Computed values

r2SCAN+rVV10 gives ZrCl4 on CH3-terminated Si(111), all top-layer Si dangling bonds capped by CH3 (coverage 0.87 × 10¹⁴ cm⁻², molecular state) a total Bader charge summed over the adsorbate atoms, net of nuclear charge of 0.00 e and a vacuum-level change caused by the adsorbate of 0.12 eV. r2SCAN+rVV10 gives atomic F adsorbed on Si0.5Ge0.5(100)-(2×1), with one Cl on each dimer atom (coverage 0.82 per nm²) (remark: one random arrangement of the alloy; a bond of the surface opens) a total Bader charge summed over the adsorbate atoms, net of nuclear charge of -0.89 e, a vacuum-level change caused by the adsorbate of -0.04 eV and a magnitude of the net Hirshfeld spin moment on the adsorbate of 0.00 μ_B.